First-principles data

Q: What does PBEsol ΔSCF on r2SCAN+rVV10 geometries give for a surface Ir atom (bonded to H and 9 Ir, and to C of the adsorbate; 1.2 Å below the adsorbate-free surface's top heavy atom) beside intact adsorbed CH2 on Ir(111), with a quarter layer of O in fcc hollows (2×2) (coverage 0.98 per nm²) (remark: partly dissociated, with a bond stretched by over 18%; at best metastable, as a reacted form is lower)?
A: The EB(Ir 4f7/2) (EF = 0, calibrated to one experimental line) is 60.56 eV and the Ir 4f7/2 BE shift from the substrate signal is -0.25 eV.